Calculated properties

Si(CH3)F2-OSiH3 cluster (model of a low-k organosilicate) at the intermediate of aqueous Si-O bond cleavage by the OH⁻ anion, 3 further explicit waters, etchant at 1 mol/L, associative path; at this point: adduct
functional: ωB97M-V/SMD//B3LYP-D4
WBI(Si–O_leaving): 0.67
q_IAO(central Si): 1.85 e
q_IAO(leaving O): -1.02 e

orthorhombic antipolar HfO2 (space group No. 61, Pbca) containing calcium on 6.25% of its cation sites and charge-balancing oxygen vacancies on 3.12% of its O sites, -2% biaxial strain relative to the polar phase's (001) plane, lowest-energy orientation for this phase, one Hf30Ca2O62 SQS cell
functional: PBEsol
remark: not checked against measurements
energy above the polar Pca2_1 film: -47.6 meV per formula unit

wurtzite AlN alloyed with Be and Hf at 25% and 25% of the cation sites, respectively, stress-free, single Al24Be12Hf12N48 special quasirandom structure, collective polarization reversal through the hexagonal-BN-like intermediate
functional: r²SCAN+rVV10
average displacement of the anions with respect to the cations: 0.980 Å
effective anion charge averaged over the switching path: -2.90 e

the aqueous cleavage of the Si-O bond of SiF3-OHf(OH)3 (a cluster model of a silicate of Hf) by acid hydrolysis with H3O⁺, 3 further explicit waters, etchant at 1 mol/L, associative path
functional: ωB97M-V/SMD//B3LYP-D4
remark: this method missed its lab check; the change with temperature is unreliable; the metal has fewer neighbors than in many solids, so may react far more easily than its film; the metal may hold too few waters; forms with a further bridge, which can be much lower, were left out
Gibbs free energy of activation ΔG‡ at 80 °C for the greatest climb from the reactants or any previously reached minimum: 47.0 kJ mol⁻¹
log10 of the per-bond transition state theory rate in s⁻¹ at 80 °C in 1 M etchant: 5.9
Gibbs free energy of activation ΔG‡ at 160 °C for the greatest climb from the reactants or any previously reached minimum: 49.2 kJ mol⁻¹
log10 of the per-bond transition state theory rate in s⁻¹ at 160 °C in 1 M etchant: 7.0

Br-covered Si(001)-2×1, neutral S atom on Si's site, 2.36 nm² cell
functional: r²SCAN+rVV10
remark: this method missed its lab check
E_seg, 9th → 3rd layer, between dimer rows (negative if favorable): 0.14 eV
fourth-layer segregation energy between the dimer rows, referenced to the ninth layer, negative if favourable: 0.04 eV
E(layer 4, under a dimer row) − E(layer 9): -0.11 eV
E(layer 6) − E(layer 9): -0.01 eV
segregation energy, layer 9 → top layer, referenced to ½ Br2 for the Br released from that site, negative if favourable: -0.03 eV

4H-SiC (P63mc) with Cd on 2.78% of the Si sites (1.3×10²¹ cm⁻³), periodic array of neutral dopants, site beside 4 C (hexagonal), at the undoped r2SCAN lattice, site symmetry 3m, no spin-orbit coupling
functional: r²SCAN
remark: not checked against measurements; another form is close in energy, and other methods may prefer it
CBM energy of the doped crystal relative to the pristine CBM, after alignment at the host cores: 0.138 eV
remaining spectral weight at the bottom of the conduction band: 94 %
Cd character of the CBM: 1.5 %
minority-minus-majority spin splitting of the conduction band minimum (CBM): 0.028 eV

hydroxylated m-HfO2(001) (7.6 bridging OH nm⁻²), etch step *Hf + *OH + HF(g) + NH3(g) → *Hf-F + H2O(g) + NH3(g) (HF turning OH into H2O, with NH3 as the proton's relay), A = 1.06 nm² per surface cell
functional: r²SCAN+rVV10
remark: not checked against measurements; the product is barely a minimum
energy of reaction from the isolated reactants to the adsorbed products, without desorption: -1.68 eV

La2O3(0001) (hexagonal, hydroxylated, 10.0 OH/nm²), surface O atom (bonded to H and 2 La, and to Zr of the adsorbate; level with the adsorbate-free surface's top heavy atom) beside the adsorbed product of the step O-H* + O-Zr(NMe2)3* → (O)2Zr(NMe2)2* + HNMe2 (earlier: Zr(NMe2)4 binds at O-H and loses NMe2 as HNMe2), adsorption density 0.83 nm⁻²
functional: r²SCAN ΔSCF on r²SCAN+rVV10 geometries
remark: its lab check passed, but had no case like this; one of several forms of this termination; the surface is metastable, as it has a lower form; the substrate's O line converged slowly; the product may have lower forms
initial-state contribution to the substrate-referenced oxygen 1s binding-energy shift: 1.39 eV